{"formula": "amorphous InGaZnO4 with 6.9 OH per nm²", "case": "C atom (in C5H8InO3; bonded to 3 H and C; one of 2 alike) of the adsorbed product of the step O-In(acac)2* + H2O → O-In(OH)(acac)* + Hacac (earlier: In(acac)3 binds at O-H and loses acac as Hacac), coverage 0.86 per nm²", "xc": "r2SCAN+rVV10", "remark": "one small patch, and a learned potential made the glass; the surface is metastable, as it has a lower form; the product may have lower forms", "shortest bond length C-H [Å]": 1.09, "longest bond length C-H [Å]": 1.10, "bond length C-C [Å]": 1.50, "height above the adsorbate-free surface's top heavy atom [Å]": 2.4}
{"formula": "Al(CH₃)₂Cl* dissociation to Al(CH₃)Cl* and CH₃* on Al–Ni-terminated NiAl(110) with an adlayer of 12.8 Al atoms nm⁻²", "case": "0.94 nm² surface supercell", "xc": "rev-vdW-DF2", "Al-C distance in the transition state (breaking bond) [Å]": 2.71, "magnitude of the transition state's imaginary frequency (rigid slab) [cm-1]": 93, "net Bader charge on the adsorbate in the transition state [e]": -1.11, "zero-point correction to the forward barrier [eV]": -0.01}
{"formula": "pristine Mo(110)", "case": "C atom (in C6H16NSi; bonded to 3 H and C; one of 4 alike) of reacted SiH3(NiPr2) (split into C6H16NSi (on Mo) and H (on Mo)), surface coverage 0.89 nm⁻²", "xc": "r2SCAN ΔSCF on r2SCAN+rVV10 geometries", "remark": "its lab check passed, but had no case like this; other products may be lower; a charge-transfer final state, so the main line may lie higher", "core-level C 1s binding energy (from the Fermi level, calibrated to one measured line) [eV]": 284.64}
{"formula": "In-Ga-Zn oxide (amorphous, 1:2:1 metal atomic ratio)", "case": "O atom (neighbours Ga at 1.82 Å (which has 4 O), Zn at 1.89 Å (4 O), In at 2.04 Å (3 O); 3.11 Å from the defect) at an O vacancy (charge +1; the missing O was bonded to 1 In, 1 Ga and 1 Zn; nearest metals In at 1.9 Å, Zn at 2.0 Å, Ga at 2.6 Å, Ga at 3.7 Å and Ga at 3.9 Å)", "xc": "LAK on r2SCAN geometries", "remark": "a learned potential made the glass; this form is never the stable one in HSE06", "net s spin on the atom (in its PAW sphere) [electrons]": 0.005, "net p spin on the atom (in its PAW sphere) [electrons]": 0.057}
{"formula": "H-passivated Si(001)-(2×1) with +3.0% biaxial in-plane strain", "case": "reaction Si3H8(g) + H* → SiH3* + Si2H6(g) (exchange with a surface group; the molecule's Si atom gives one of its own H atoms to the leaving group, and takes the surface's) at a surface Si atom, surface cell area 2.51 nm²", "xc": "transition-state theory on ωB97M-V//r2SCAN+rVV10", "remark": "not checked against measurements", "log10 of the rate of crossing the barrier in s⁻¹ (from the gas at 1 Torr, per free site, 400 °C)": -8.9, "log10 of the rate of crossing the barrier in s⁻¹ (from the gas at 1 Torr, per free site, 600 °C)": -6.6, "log10 of the rate of crossing the barrier in s⁻¹ (from the gas at 1 Torr, per free site, 800 °C)": -5.1, "log10 of the rate of crossing the barrier in s⁻¹ (from the gas at 1 Torr, per free site, 1000 °C)": -4.0, "log10 of the rate constant of crossing the barrier in s⁻¹ (from the adsorbed state, 400 °C)": -1.5, "log10 of the rate constant of crossing the barrier in s⁻¹ (from the adsorbed state, 600 °C)": 1.8}
{"formula": "reaction Ni(tmeda)Cl2(g) + 2 SiH2Cl2(g) → NiSi(s) + tmeda(g) + SiCl2(g) + 4 HCl(g)", "case": "tmeda: tetramethylethylenediamine", "xc": "RPBE//rev-vdW-DF2", "remark": "this method missed its lab check, putting depositions too far uphill", "electronic reaction energy [eV]": 2.15, "reaction free energy with each gas at 1 bar (200 °C) [eV]": -0.16, "reaction free energy with each gas at 1 bar (300 °C) [eV]": -0.60, "reaction free energy with each gas at 1 bar (400 °C) [eV]": -1.03}
{"formula": "Rh(CH2CHCHCH2)Cp adsorbed on Rh(211)", "xc": "r2SCAN+rVV10//rev-vdW-DF2", "remark": "the same calculation in rev-vdW-DF2 missed its lab check; the slab's lower magnetic state isn't used", "formation energy (against Rh(CH2CHCHCH2)Cp(g)) [eV]": -4.38, "formation energy (against Rh(s), CH4(g) and H2(g)) [eV]": 7.74}
{"formula": "180° DW on (10-10) in wurtzite-type GaN", "case": "zigzag 180° wall with IDB* atomic structure, +4% biaxial strain ⊥ Ps", "xc": "r2SCAN meta-GGA", "remark": "not checked against measurements", "wall energy [mJ/m²]": 253.5, "barrier for the whole wall to move one step [mJ/m²]": 417.1, "change in polarization across the wall [μC/cm²]": 240.2}
{"formula": "Mo₃Al", "sg": "Pm-3n", "case": "off-center C_Mo", "xc": "r2SCAN meta-GGA", "remark": "not checked against measurements", "formation energy relative to that of C's most stable site (extreme Mo-rich limit, where a native defect costs no energy) [eV]": 1.94, "formation energy relative to that of C's most stable site (extreme Al-rich limit, where a native defect costs no energy) [eV]": 1.25, "formation energy relative to that of C's most stable site (chemical potentials midway between their two extremes) [eV]": 1.60}
{"formula": "gaseous C2H5Cl", "case": "name: chloroethane", "xc": "r2SCAN-D4//ωB97X-D3(BJ)", "remark": "not checked against measurements; not a one-electron transition, so may not be a spectrum's first strong band", "anion vertical detachment energy (the anion is in loosely held pieces) [eV]": 3.21}
{"formula": "a free-standing (210) film of 5 cation layers cut from brookite (Pbca) TiO2", "case": "indexed on a 9.2 × 5.4 × 5.1 Å cell, bare", "xc": "r2SCAN+rVV10", "remark": "not checked against measurements", "effective coordination number in cation layer 1 (counted from the surface, mean of both faces)": 5.1, "effective coordination number in cation layer 2 (counted from the surface, mean of both faces)": 5.8, "effective coordination number in cation layer 3 (counted from the surface, mean of both faces)": 5.9}
{"formula": "CH₃CH(CH₃)O/Al₃Ti(110) (Al-terminated)", "xc": "rev-vdW-DF2", "net Bader charge on the adsorbate [e]": -0.98, "work function change on adsorption (one adsorbate per 1.4 nm²) [eV]": -0.42, "highest harmonic wavenumber of the adsorbate [cm-1]": 3017}
{"formula": "the reaction CCHCHCHC(C)CHC* → CCHC(C)CHCCHC* + H* on Ru(10-11)", "xc": "rev-vdW-DF2", "remark": "this method missed its lab check", "activation barrier from the adsorbed reactant [eV]": 0.83}
{"formula": "dissociation of adsorbed CHCHCHC into adsorbed CHCHCH and adsorbed atomic carbon on the Si-terminated (111) surface of C54 TiSi₂", "xc": "harmonic transition-state theory on optB88-vdW//rev-vdW-DF2", "remark": "the same calculation in rev-vdW-DF2 missed its lab check on barriers; the surface itself rearranges; the saddle has no imaginary mode on a rigid slab; the barrier may be too low, as DFT didn't follow the whole path", "log10 of the forward rate constant in s⁻¹ (200 °C)": 0.5, "log10 of the forward rate constant in s⁻¹ (300 °C)": 2.7, "log10 of the forward rate constant in s⁻¹ (400 °C)": 4.4, "log10 of the backward rate constant in s⁻¹ (300 °C, per site at unit coverages)": 0.5}
{"formula": "Al(C₂H₅)₃(ads) on Al-terminated CuAl₂(001), θ phase", "xc": "optB88-vdW//rev-vdW-DF2", "remark": "the same calculation in rev-vdW-DF2 missed its lab check", "adsorption energy (negative if bound) [eV]": -1.29, "formation energy (against Al(s), CH4(g) and H2(g)) [eV]": 2.91}
{"formula": "a-Al₂O₃ with an areal F density of 7.2 atoms nm⁻²", "case": "band of the Al-F stretch of F bonded to Al (the lower in wavenumber of 2 such; 2 modes per cell), 1.1 nm² supercell", "xc": "GGA-PBEsol", "remark": "one small patch, and a learned potential made the glass", "mean length of the stretching bonds [Å]": 1.665}
{"formula": "gaseous GaMe2", "case": "name: dimethylgallium", "xc": "CCSD(T)//ωB97X-D3(BJ)", "remark": "not checked against measurements", "vertical ionization energy [eV]": 6.99, "adiabatic ionization energy [eV]": 5.95, "vertical electron affinity [eV]": 0.68, "adiabatic electron affinity [eV]": 1.05, "anion vertical detachment energy [eV]": 1.33}
{"formula": "dissociative attachment process e + WOCl₄(AsH₃) → Cl⁻ + WOCl₃(AsH₃) in the gas phase", "xc": "r2SCAN-D4//ωB97X-D3(BJ)", "remark": "not checked against measurements", "thermochemical threshold energy at 0 K [eV]": -0.78}
{"formula": "gaseous SiOFBr", "case": "name: bromofluorooxosilicon", "xc": "ωB97X-D3(BJ)", "Hirshfeld charge on the Si atom [e]": 0.60, "Hirshfeld charge on the O atom [e]": -0.45, "Hirshfeld charge on the F atom [e]": -0.16, "Hirshfeld charge on the Br atom [e]": 0.01}
{"formula": "gas-phase ion-pair formation e⁻ + SeMe(NHMe) → Se(NHMe)⁺ + CH3⁻ + e⁻", "xc": "CCSD(T)//ωB97X-D3(BJ)", "remark": "not checked against measurements", "thermochemical threshold energy at 0 K [eV]": 10.19}
{"formula": "zincblende GeSi", "sg": "F-43m", "case": "C_Si defect, ordered structure, neutral defects at 1 × 10²⁰ cm⁻³, 300 K, RTA", "xc": "HSE06 (partly with r2SCAN force constants) + T-matrix and Boltzmann transport", "remark": "the same calculation in r2SCAN missed its lab check; the real, disordered material conducts heat much less well", "phonon frequency (below which 50% of the heat is carried) [THz]": 1.8, "phonon mean free path (below which 50% of the heat is carried) [nm]": 1100}
{"formula": "(110) ZnF₂ surface", "case": "ligand transfer F* + SiCl4 → Cl* + SiFCl3, which hands Cl to a top Zn atom (originally bonded to 5 F), surface unit cell of 1.65 nm²", "xc": "HSE06-D3(BJ)//r2SCAN+rVV10", "remark": "not checked against measurements", "adsorption energy before reaction (negative if bound) [eV]": -0.76, "reaction energy (from the separated reactants to the separated products) [eV]": -0.73, "reaction energy (from the separated reactants to the adsorbed products, before desorption) [eV]": -0.96, "desorption energy of the gaseous product [eV]": 0.23}
{"formula": "ZnO", "case": "Liᵢ defect, growth conditions chosen to minimise the dopant's formation energy, Li chemical potential -1.38 eV referenced to the element", "xc": "r2SCAN with HSE06 band edges", "remark": "a lower state may be missing; not checked against measurements", "formation energy with Fermi level at valence band top (charge +1) [eV]": -1.56, "formation energy with Fermi level in mid gap [eV]": -0.29}
{"formula": "first transition state in the aqueous cleavage of the Si-Cl bond of Si(OH)3-Cl by HF2⁻", "case": "3 further explicit waters, etchant at 1 mol/L, associative path; at this point: Si-F forms and H transfer", "xc": "ωB97M-V/SMD//B3LYP-D4", "Si-Cl Wiberg bond order (bond to the leaving group)": 0.68, "intrinsic atomic orbital charge on the central Si [e]": 1.77, "intrinsic atomic orbital charge on the leaving Cl [e]": -0.50, "Si-F Wiberg bond order (forming bond)": 0.24}
{"formula": "WSi₂", "sg": "I4/mmm", "case": "freestanding NW (wire axis ∥ [100], D = 1.26 nm), 30 atoms per unit cell, composition W₁₀Si₂₀, T = 300 K, transport along the wire axis", "xc": "PBEsol on rescaled r2SCAN geometries", "remark": "not checked against measurements", "ballistic conductance (Fermi level shifted by -0.2 eV) [G₀]": 7.65, "ballistic conductance (Fermi level shifted by -0.1 eV) [G₀]": 6.87, "ballistic conductance (Fermi level shifted by +0.1 eV) [G₀]": 7.23, "ballistic conductance (Fermi level shifted by +0.2 eV) [G₀]": 7.71}
{"formula": "bare Cu(111)", "case": "reaction HfCp(NMe2)3 → Hf(C5H5)(NMe2)2* + NMe2* (HfCp(NMe2)3 = (cyclopentadienyl)tris(dimethylamido)hafnium) at a full inhibitor layer of diethyl sulfide (bound by Et2S → C4H9S* + ½ H2; 2.7 per nm²), 1.48 nm² cell", "xc": "r2SCAN+rVV10", "remark": "not checked against measurements; the inhibitors move aside, over an unknown barrier", "transition-state energy (relative to the separated reactants) [eV]": 1.71, "activation barrier (from the adsorbed state) [eV]": 2.45, "shift of the transition-state energy by the inhibitor (inhibited less uninhibited surface, each at its best site) [eV]": 2.48, "reaction energy (from the separated reactants to the adsorbed products) [eV]": 1.43}
{"formula": "gas-phase reaction NH₂Br⁻ (weakly bound complex) → NH₂⁻ + Br", "xc": "ωB97M-V//ωB97X-D3(BJ)", "remark": "not checked against measurements", "dissociation energy at 0 K [eV]": 2.96}
{"formula": "gas-phase dissociation Si(NH2)(NMe2)2 → Si(NMe2)2 + NH2", "xc": "B2GP-PLYP-D3(BJ)//ωB97X-D3(BJ)", "remark": "not checked against measurements", "bond dissociation energy at 0 K [eV]": 2.49}
{"formula": "gas-phase reaction AlMe2Cl(AsH3) → AlMe2Cl + AsH3", "xc": "a collision-limit estimate on ωB97M(2)//PBE0-D3(BJ)", "remark": "not checked against measurements; at the collision or kT/h limit", "log10 of an upper bound on the high-pressure rate constant in s⁻¹ (200 °C)": 13.0}
{"formula": "V_O with added F near the a-HfO₂/a-In₃GaZn₂O₈ interface", "case": "0.0 Å from interface 2 on the amorphous HfO₂ side", "xc": "HISS", "remark": "one site in one model; includes a wider rearrangement of the stack; a lower structure may be missing; not checked against measurements", "binding energy (positive if bound) relative to a free F atom (Fermi level at the VBM of amorphous In3GaZn2O8) [eV]": 2.36, "binding energy (positive if bound) relative to a free F atom (Fermi level at mid-gap of amorphous In3GaZn2O8) [eV]": 3.96, "binding energy (positive if bound) relative to a free F atom (Fermi level at the CBM of amorphous In3GaZn2O8) [eV]": 5.55}
{"formula": "4H-SiC", "sg": "P63mc", "case": "interstitial W, 4H polytype, neutral, 1e20 defects/cm³, 300 K, relaxation-time approximation", "xc": "r2SCAN + T-matrix and Boltzmann transport", "remark": "this method missed its lab check", "phonon frequency (below which 50% of the heat is carried) [THz]": 2.1, "phonon mean free path (below which 50% of the heat is carried) [nm]": 1100}
{"formula": "sublimation 1/2 Zn2(C10H12NO)2(Et)2(s) → ZnC12H17NO(g) (C10H12NO has SMILES CC(C)N=c1cccccc1[O-])", "case": "molecular crystal, space group P-1, Z = 1 in the primitive cell", "xc": "r2SCAN+rVV10//rev-vdW-DF2", "remark": "the same calculation in rev-vdW-DF2 missed its lab check on differences between like compounds", "static sublimation energy (no vibrations) [kJ/mol]": 133.1, "sublimation enthalpy at 298 K (estimated as the static energy minus 2RT) [kJ/mol]": 128.1}